Calculated properties

DFT (PBEsol) gives Hf2SiN [P63/mmc] a volume per atom of 14.5 Å³ per atom.

r2SCAN+SOC gives yttrium palladium telluride (Y2PdTe) [R3m] a volume per atom of 27.4 Å³ per atom.

PET-OMat-S (machine-learned potential) predicts that BaZn2Ni [R3m] has a G_VRH of 15.92 GPa, a Hill Young's modulus EH of 42.45 GPa, an elastic stiffness coefficient c11 of 90.04 GPa, an elastic stiffness coefficient c12 of 44.77 GPa, an elastic stiffness coefficient c13 of 15.87 GPa and an elastic stiffness coefficient c33 of 63.79 GPa.

DFT (PBEsol) predicts that tantalum niobium silicide (TaNbSi) [Fmmm] has a formation energy from the elements of -0.62 eV atom⁻¹.

r2SCAN+D3(BJ) predicts that ordered MoS0.5Se1.5 [C2/m] has a lattice parameter a of 26.38 angstrom, a cell length b of 3.267 angstrom, a length of lattice vector c of 5.656 angstrom, a density of 6.420 g cm⁻³, an average nearest-neighbor distance of 2.463 angstrom and a lattice parameter β (conventional cell) of 101.9 °.

HSE06 hybrid DFT predicts that BaCaZn2Ag2 intermetallic [P-3m1] has a calculated band gap of 0.00 eV.

DFT-LDA predicts that V2S5 [P21/m] (+1% biaxial strain in the (001) plane, other dimensions held) has a strain energy per atom of 1.940 meV/atom and an average in-plane stress (tensile positive) of 1.627 GPa.

HSE06 hybrid DFT predicts that strontium nickel silicide (SrNiSi3) [Fmm2] has a D(E) averaged from about 0.4 eV below to about 0.4 eV above EF of 0.253 states/eV per atom.